| formula | symmetry | theory | mean density of states in a window of roughly ±0.2 eV centred on EF [states/eV per atom] |
|---|---|---|---|
| GeOTe | P2₁/m | rMS-RPBEl | 0.313 |